{"formula": "a parallel bilayer of GaSe sliding from AbbA BccB to AbbA CaaC stacking", "case": "under a vertical pressure of 4 GPa, sites lettered from the bottom, anions in capitals", "xc": "r²SCAN+rVV10", "remark": "this method missed its lab check", "shear domain-wall width w from the Frenkel-Kontorova (FK) model [nm]": 2.47}
{"formula": "bilayer of MoSSe (S-Mo-Se from the bottom) over MoSSe (Se-Mo-S from the bottom) along the sliding path from AbA BcB to AbA CaC", "case": "under a vertical pressure of 2 GPa, sites lettered from the bottom, anions in capitals", "xc": "rev-vdW-DF2", "remark": "the same calculation in r2SCAN+rVV10 missed its lab check; sensitive to the choice of valence shells", "shear domain-wall width w from the Frenkel-Kontorova (FK) model [nm]": 2.82}